Task: estimate the r²SCAN molecular dynamics result for the recoil ejection of HfS from the surface of reconstructed m-HfO2(001) (initially bare) with 0.9 O→S substitutions per nm² (single trajectory, E_recoil = 21.61 eV, HfS with its bridging ligands kicked collectively along the outward normal, 5 Hf–O + 2 S–Hf bonds to the surface, Hf depth 0.88 Å below the top atom, cell area 1.06 nm², 0 K, leaving fragment = kicked atoms + ligands still attached − any lost).
Answer: restoring force on the departing fragment at 118.75 fs 1.00 eV/Å, restoring force on the departing fragment at 155.43 fs -0.85 eV/Å, restoring force on the departing fragment at 198.06 fs 0.25 eV/Å and restoring force on the departing fragment at 242.65 fs -0.57 eV/Å

Q: What does r²SCAN molecular dynamics give for the recoil ejection of Al2Cl6 from the surface of initially clean Al(111) with 14.5 Cl atoms added per nm² (kick along the outward normal to the group Al2Cl6 as a whole, which has 1 Al-Cl bond to the surface and whose Al lies 1.21 Å below the highest atom, 0.83 nm² cell at 0 K, one trajectory after a recoil of 4.544 eV, the departing fragment being the kicked atoms with any ligands that hung on them, less any that have broken away) (remark: the fragment may still share charge with the slab where its flight was stopped)?
A: The restoring force on the departing fragment at 268.88 fs is 0.97 eV/Å, the restoring force on the departing fragment at 315.63 fs is -0.59 eV/Å and the restoring force on the departing fragment at 366.27 fs is -0.77 eV/Å.

Q: What does r²SCAN molecular dynamics give for the recoil ejection of Ti from the surface of fluorinated anatase TiO2(001), with 4.7 terminal F per nm² (kick along the outward normal to the Ti atom, which has 5 Ti-O bonds to the surface and lies 1.67 Å below the highest atom, 1.28 nm² cell at 0 K, one trajectory after a recoil of 15.93 eV, the departing fragment being the kicked atoms with any ligands that hung on them, less any that have broken away)?
A: The restoring force on the departing fragment at 88.8 fs is -0.51 eV/Å, the restoring force on the departing fragment at 121.8 fs is -2.02 eV/Å and the restoring force on the departing fragment at 151.75 fs is -5.27 eV/Å.